DFT results

We ran r2SCAN on beta-Li3VO4 (remark: signs depend on the cell's orientation) and found that its Pockels coefficient (r13) is -0.61 pm/V, its Pockels coefficient (r51) is -0.58 pm/V, its Pockels coefficient (r42) is -0.46 pm/V, its Pockels coefficient (r33) is 0.27 pm/V and its Pockels coefficient (r23) is -0.25 pm/V.

When AlPSe4 (P-42c) is calculated with r²SCAN and r²SCAN+rVV10 (remark: signs depend on the cell's orientation), the Pockels coefficient (r41) is -5.18 pm/V and the Pockels coefficient (r63) is -4.38 pm/V.

When Li2CaSiO4 (I-42m) is calculated with r2SCAN (remark: signs depend on the cell's orientation), the Pockels coefficient (r63) is 0.68 pm/V and the Pockels coefficient (r41) is 0.28 pm/V.

We ran r²SCAN and r²SCAN+rVV10 on AsSe2 (C2) (remark: signs depend on the cell's orientation) and found that its Pockels coefficient (r63) is 0.33 pm/V and its Pockels coefficient (r61) is -0.21 pm/V.

When GaSeS (P1) is calculated with r²SCAN and r²SCAN+rVV10 (remark: signs depend on the cell's orientation), the Pockels coefficient (r22) is -4.58 pm/V, the Pockels coefficient (r13) is 3.76 pm/V, the Pockels coefficient (r43) is -3.73 pm/V, the Pockels coefficient (r11) is -3.52 pm/V, the Pockels coefficient (r23) is 3.43 pm/V and the Pockels coefficient (r62) is -3.06 pm/V.

When MgAl2Te2Se2 (C2) is calculated with r²SCAN and r²SCAN+rVV10 (remark: signs depend on the cell's orientation), the Pockels coefficient (r12) is -2.33 pm/V, the Pockels coefficient (r43) is 2.21 pm/V, the Pockels coefficient (r61) is -2.08 pm/V, the Pockels coefficient (r32) is 1.75 pm/V, the Pockels coefficient (r22) is -0.43 pm/V and the Pockels coefficient (r52) is -0.36 pm/V.

We ran r2SCAN on Y2Mo3O12 (P-421m) (remark: signs depend on the cell's orientation) and found that its Pockels coefficient (r63) is -2.69 pm/V and its Pockels coefficient (r41) is -2.63 pm/V.

When Mg3Si4O10(O2) (Cc) is calculated with r²SCAN and r²SCAN+rVV10 (remark: signs depend on the cell's orientation), the Pockels coefficient (r33) is 0.02 pm/V, the Pockels coefficient (r62) is -0.01 pm/V, the Pockels coefficient (r13) is 0.01 pm/V, the Pockels coefficient (r23) is 0.00 pm/V, the Pockels coefficient (r42) is 0.00 pm/V and the Pockels coefficient (r51) is 0.00 pm/V.

We ran r2SCAN on BiAlTeO6 (P312) (remark: signs depend on the cell's orientation) and found that its Pockels coefficient (r22) is 2.22 pm/V and its Pockels coefficient (r41) is -0.80 pm/V.

When Sr2LaF7 (P3m1) is calculated with r2SCAN (remark: signs depend on the cell's orientation), the Pockels coefficient (r22) is -1.42 pm/V, the Pockels coefficient (r33) is -0.51 pm/V, the Pockels coefficient (r13) is -0.17 pm/V and the Pockels coefficient (r51) is 0.14 pm/V.

We ran r²SCAN and r²SCAN+rVV10 on Ge2SeS3 (Cm) (remark: signs depend on the cell's orientation) and found that its Pockels coefficient (r11) is -0.51 pm/V, its Pockels coefficient (r23) is -0.28 pm/V, its Pockels coefficient (r33) is 0.27 pm/V, its Pockels coefficient (r42) is -0.23 pm/V, its Pockels coefficient (r53) is -0.12 pm/V and its Pockels coefficient (r51) is 0.11 pm/V.

When BaZnB2O5 (C2) is calculated with r2SCAN (remark: signs depend on the cell's orientation), the Pockels coefficient (r43) is -0.70 pm/V and the Pockels coefficient (r32) is -0.49 pm/V.

We ran r²SCAN and r²SCAN+rVV10 on orthorhombic LiInSe2 (remark: signs depend on the cell's orientation) and found that its Pockels coefficient (r33) is -2.96 pm/V, its Pockels coefficient (r23) is 1.64 pm/V, its Pockels coefficient (r51) is 1.44 pm/V, its Pockels coefficient (r13) is 1.17 pm/V and its Pockels coefficient (r42) is 1.15 pm/V.

When w-BN (P63mc) is calculated with r2SCAN (remark: signs depend on the cell's orientation), the Pockels coefficient (r33) is 0.39 pm/V, the Pockels coefficient (r13) is -0.10 pm/V and the Pockels coefficient (r51) is -0.03 pm/V.

When CaLaAl3O7 (P21) is calculated with r2SCAN (remark: signs depend on the cell's orientation), the Pockels coefficient (r63) is 0.59 pm/V, the Pockels coefficient (r52) is 0.57 pm/V, the Pockels coefficient (r43) is 0.46 pm/V, the Pockels coefficient (r32) is -0.27 pm/V, the Pockels coefficient (r41) is 0.25 pm/V and the Pockels coefficient (r12) is 0.18 pm/V.

We ran r²SCAN and r²SCAN+rVV10 on K2CaZr(C2O4)4·8H2O (I-4) (remark: signs depend on the cell's orientation) and found that its Pockels coefficient (r13) is -0.58 pm/V, its Pockels coefficient (r51) is -0.55 pm/V, its Pockels coefficient (r41) is -0.04 pm/V and its Pockels coefficient (r63) is -0.03 pm/V.

We ran r²SCAN and r²SCAN+rVV10 on BaTaNbS6 (P3) (remark: signs depend on the cell's orientation) and found that its Pockels coefficient (r33) is 12.6 pm/V, its Pockels coefficient (r11) is -3.08 pm/V, its Pockels coefficient (r51) is 0.86 pm/V, its Pockels coefficient (r13) is -0.71 pm/V, its Pockels coefficient (r22) is -0.33 pm/V and its Pockels coefficient (r41) is -0.17 pm/V.

We ran r2SCAN on SbP3O9 (Cc) (remark: signs depend on the cell's orientation) and found that its Pockels coefficient (r51) is -1.22 pm/V, its Pockels coefficient (r13) is -0.63 pm/V, its Pockels coefficient (r42) is -0.57 pm/V and its Pockels coefficient (r23) is 0.14 pm/V.

When MgCdTe2 (P-4m2) is calculated with r²SCAN and r²SCAN+rVV10 (remark: signs depend on the cell's orientation), the Pockels coefficient (r51) is 3.75 pm/V and the Pockels coefficient (r13) is 3.48 pm/V.

We ran r2SCAN on B3AsO6 (C2) (remark: signs depend on the cell's orientation) and found that its Pockels coefficient (r22) is -0.67 pm/V and its Pockels coefficient (r52) is 0.58 pm/V.

When Y3InO6 (Cmc21) is calculated with r2SCAN (remark: signs depend on the cell's orientation), the Pockels coefficient (r23) is 5.05 pm/V, the Pockels coefficient (r33) is 3.57 pm/V, the Pockels coefficient (r13) is -1.51 pm/V, the Pockels coefficient (r51) is -0.39 pm/V and the Pockels coefficient (r42) is 0.21 pm/V.

When C6H6CaCl2N2O (Pc) is calculated with r²SCAN and r²SCAN+rVV10 (remark: signs depend on the cell's orientation), the Pockels coefficient (r21) is -0.06 pm/V, the Pockels coefficient (r13) is -0.05 pm/V, the Pockels coefficient (r11) is 0.02 pm/V and the Pockels coefficient (r23) is 0.01 pm/V.

We ran r²SCAN and r²SCAN+rVV10 on Ba2GeS5 (Cm) (remark: signs depend on the cell's orientation) and found that its Pockels coefficient (r33) is 7.82 pm/V, its Pockels coefficient (r62) is 4.17 pm/V, its Pockels coefficient (r21) is 3.23 pm/V, its Pockels coefficient (r11) is 2.50 pm/V, its Pockels coefficient (r13) is -1.43 pm/V and its Pockels coefficient (r23) is -0.93 pm/V.

When ZnInGaSeS3 (P1) is calculated with r2SCAN (remark: signs depend on the cell's orientation), the Pockels coefficient (r13) is -0.39 pm/V, the Pockels coefficient (r32) is 0.28 pm/V, the Pockels coefficient (r23) is 0.26 pm/V, the Pockels coefficient (r42) is 0.25 pm/V, the Pockels coefficient (r11) is 0.24 pm/V and the Pockels coefficient (r12) is -0.20 pm/V.